At the rev-vdW-DF2 level, substitutional Ti on one Si site 0.4 Å below the Si-terminated ZrSi<sub>2</sub>(021) surface (unit-cell axes c < a < b, Ti not retained on the lattice site) (remark: this method missed its lab check on pure metals) shows a substitution energy E<sub>sub</sub> (Ti on the Si site, elemental solid reference states) of 1.49 eV and a segregation energy relative to the equivalent site 5.3 Å below the surface (negative if this site is favored) of -0.39 eV.
At the r2SCAN+rVV10 on rescaled rev-vdW-DF2 geometries level, Ni(100) (FM state) with F on one Ni site 1.7 Å deep (remark: the same calculation in rev-vdW-DF2 missed its lab check on pure metals; metastable, as the impurity lies over 1 eV lower away from the site) shows an energy to replace nickel with fluorine, using ferromagnetic solid nickel and gas-phase HF minus ½ H<sub>2</sub> as reservoirs of 2.86 eV and a segregation energy relative to the equivalent site 5.2 Å below the surface (negative if this site is favored) of -0.10 eV.
At the RPBE on r2SCAN geometries level, substitutional Zr on the W site in amorphous W<sub>2</sub>C (averaged over the different sites) (remark: not checked against measurements; a learned potential made the glass) shows a site-substitution energy against elemental bulk Zr and W of -1.09 eV.
According to RPBE on r2SCAN geometries, La on W's site in amorphous W50Si20N30 (mean over sites) (remark: not checked against measurements; a learned potential made the glass; the glass settled further at some sites) has a site-substitution energy against elemental bulk La and W of 0.57 eV.
At the rev-vdW-DF2 level, substitutional Pd on one Si site 4.2 Å below the Si-terminated TaSi<sub>2</sub>(10-12) surface (remark: this method missed its lab check on pure metals) shows a substitution energy E<sub>sub</sub> (Pd on the Si site, elemental solid reference states) of 1.19 eV.
According to PBEsol on r2SCAN geometries, substitutional La on the Ni site in amorphous Ni<sub>60</sub>Nb<sub>40</sub> (averaged over the different sites) (remark: not checked against measurements; a learned potential made the glass; only 2 sites gave a value) has a site-substitution energy against elemental bulk La and Ni of 2.54 eV.
According to BEEF-vdW on rescaled rev-vdW-DF2 geometries, a single gallium atom in place of Si in the top plane of the Mo/Si-terminated tetragonal MoSi<sub>2</sub> (110) surface (remark: the same calculation in rev-vdW-DF2 missed its lab check on pure metals) has a ΔE for host + GaH<sub>3</sub>(g) → host with Ga in place of one Si + 3/2 H<sub>2</sub>(g) + Si(s) of -1.31 eV and a segregation energy relative to the equivalent site 4.5 Å below the surface (negative if this site is favored) of -0.66 eV.
At the DFT (r2SCAN) level, substitutional Re on the W site in amorphous W<sub>39</sub>Si<sub>23</sub>N<sub>38</sub> (averaged over the different sites) (remark: not checked against measurements; a learned potential made the glass) shows a site-substitution energy against elemental bulk Re and W of 0.32 eV.
According to rev-vdW-DF2, TiN(100) with Zr in place of one N atom 4.3 Å below the surface (Zr shifts off the site during geometry optimization) (remark: this method missed its lab check on pure metals) has an E<sub>f</sub>(Zr_N) with μ_Zr from bulk Zr and μ_N = E(NH<sub>3</sub>, g) − 3/2 E(H<sub>2</sub>) of 11.10 eV.
At the RPBE on rescaled rev-vdW-DF2 geometries level, a single Sb dopant replacing a host atom 2.3 Å under the Ru(10-11) surface (remark: the same calculation in rev-vdW-DF2 missed its lab check on pure metals) shows a ΔE for host + SbH<sub>3</sub>(g) → host with Sb in place of one Ru + 3/2 H<sub>2</sub>(g) + Ru(s) of 0.12 eV and a segregation energy relative to the equivalent site 4.4 Å below the surface (negative if this site is favored) of 0.23 eV.
According to PBEsol on r2SCAN geometries, substitutional Mg on the Cu site in amorphous Cu<sub>50</sub>Zr<sub>50</sub> (averaged over the different sites) (remark: not checked against measurements; a learned potential made the glass) has a site-substitution energy against elemental bulk Mg and Cu of 1.10 eV.
At the RPBE on rescaled rev-vdW-DF2 geometries level, a single substitutional H impurity in the surface plane of Pd(111) (H sitting off-center within the vacancy, E<sub>f</sub> of the vacancy included) (remark: the same calculation in rev-vdW-DF2 missed its lab check on pure metals) shows a substitution energy of H for Pd, H from gaseous ½ H<sub>2</sub>, Pd returned to solid Pd of 0.50 eV and a segregation energy relative to the equivalent site 4.5 Å below the surface (negative if this site is favored) of -0.38 eV.
According to RPBE on r2SCAN geometries, substitutional La on the Ta site in amorphous TaB<sub>2</sub> (averaged over the different sites) (remark: not checked against measurements; a learned potential made the glass) has a site-substitution energy against elemental bulk La and Ta of 2.77 eV.
According to RPBE on rescaled rev-vdW-DF2 geometries, Pd_Ti in TiSi<sub>2</sub>(131) (C54 phase, Si/Ti termination, site depth 4.6 Å) (indexed with a < b < c) (remark: the same calculation in rev-vdW-DF2 missed its lab check on pure metals) has a substitution energy E<sub>sub</sub> (Pd on the Ti site, elemental solid reference states) of 1.12 eV.
At the PBEsol on r2SCAN geometries level, substitutional Re on the Ta site in amorphous Ru<sub>37</sub>Ta<sub>37</sub>N<sub>26</sub> (averaged over the different sites) (remark: not checked against measurements; a learned potential made the glass; only 2 sites gave a value) shows a site-substitution energy against elemental bulk Re and Ta of 1.90 eV.
According to BEEF-vdW on rescaled rev-vdW-DF2 geometries, substitutional Nb on one Si site 1.9 Å below the Si-terminated PtSi(011) surface (indexed with b < a < c) (remark: the same calculation in rev-vdW-DF2 missed its lab check on pure metals) has a substitution energy E<sub>sub</sub> (Nb on the Si site, elemental solid reference states) of 1.76 eV and a segregation energy relative to the equivalent site 5.1 Å below the surface (negative if this site is favored) of -0.11 eV.